Computed values

formula; symmetry; system; functional; remark; result
Ag2CaCl4; C2/m; -; MACE-MPA-0 (machine-learned potential); -; V/N 27.6 A^3/atom
ordered Mg0.5Zn0.5O; P-4m2; under 15 GPa pressure; rigid-ion Morse (force field); -; V/N 9.8 A^3/atom
CdAlGaSe3Te; P1; biaxially strained by +1.5% in the (100) plane; SOGGA11-X; -; theoretical E_gap 4.09 eV
Ti5VC6; P-3m1; -; PET-OMat-S (machine-learned potential); -; bulk modulus B0 252 GPa
Al2InP3; P6322; -3.6% equibiaxial strain in (10-10), other strain components zero; GFN1-xTB (tight binding); without LO-TO splitting; maximum zone-center phonon frequency (no LO-TO splitting) 354 cm⁻¹
BaSr2Al2MoO9; P-3m1; -; DFT-PBEsol; -; bulk modulus B0 166 GPa
Mo2Cr3Fe; R-3m; under 12 GPa pressure; PET-OMat-S (machine-learned potential); without LO-TO splitting; maximum zone-center phonon frequency (no LO-TO splitting) 419 cm⁻¹
ordered In0.2Ga0.8P0.4Sb0.6; I-4m2; -; DFT-HSE06; -; theoretical E_gap 0.71 eV
Fe3Ga; Immm; -; DFT-PBEsol; -; total magnetic moment per atom 1.63 μ_B/atom
Al4ZnGa; P4/mmm; -; DFT-PBEsol; -; "free-carrier plasma energy averaged over all directions 10.99 eV; basal-plane Drude plasma energy ħω_p 11.36 eV; Drude ħω_p (c-axis component) 10.21 eV; directionally averaged resistivity–mean free path product 6.001 10⁻¹⁶ Ω m²; resistivity–mean free path product in the basal plane 5.660 10⁻¹⁶ Ω m²; ρ0λ along c 6.824 10⁻¹⁶ Ω m²"
TiNb2B6; R-3m; -; PET-OMAD-S (machine-learned potential); -; ΔEf -0.91 eV/atom
GeS2; Fdd2; +0.8% uniaxial strain parallel to [010]; DFT-PBEsol; -; theoretical lowest direct bandgap 2.424 eV